{"compound": "CoNiAuCuN", "space_group": "Pmmm", "method": "DFT-LDA", "remark": "doubtful: it includes the strain energy of another functional's geometry", "alloy formation enthalpy from the P4/mmm parent compounds Ni2AuCuN and Co2AuCuN [meV/atom]": 8.964}